methylated amorphous SiO2 (a model of SiOCH), with 2.8 Si-CH3 and 1.4 OH per nm², full inhibitor layer of isopropanol (bound by iPrOH + OH* → C3H7O* + H2O), 1.45 nm² cell, 0.7 molecules per nm² by r²SCAN+rVV10 (remark: another form might fill its gaps; one patch of a glass that a learned potential made; the slab may have a lower form; this layer may not form) => mean d_O-Si at the adsorbate-surface interface 1.61 Å, mean net Bader charge of the largest adsorbed fragment per molecule -0.82 e, change in surface dipole moment per simulation cell from the uninhibited surface (positive when its positive end faces outward) 0.05 e Å